Calculated properties

amorphous InGaZnO4 (cooled at 270 K/ps), O atom (bonded to 1 In, 1 Ga and 2 Zn; 3.82 Å from the defect) at an O vacancy (charge 0; the missing O was bonded to 2 In and 1 Zn; nearest metals Zn at 1.7 Å, In at 1.9 Å, In at 2.4 Å, Zn at 2.9 Å and Zn at 3.1 Å)
functional: r2SCAN
remark: not checked against measurements; a learned potential made the glass; with the core hole its sign may differ
initial-state O 1s binding-energy shift (relative to its element's mean in the defect-free film): 0.10 eV
initial-state O 1s binding-energy shift (relative to the same atom without the defect): -0.06 eV